First-principles data

According to DFT-r2SCAN, Oᵢ in C in Fd-3m, cubic (charge state q = 0) (remark: rough, as an atom is too loosely held to be harmonic) has an O self-force constant along the softest principal axis of 5.1 eV/Å², an O self-force constant in the principal direction of intermediate stiffness of 30.9 eV/Å² and a largest eigenvalue of the on-site force-constant matrix of O of 148 eV/Å².
According to DFT-HSE06, O_N in wurtzite GaN (charge state +1) has an O self-force constant along the softest principal axis of 10.9 eV/Å², an O self-force constant in the principal direction of intermediate stiffness of 11.2 eV/Å² and a largest eigenvalue of the on-site force-constant matrix of O of 11.2 eV/Å².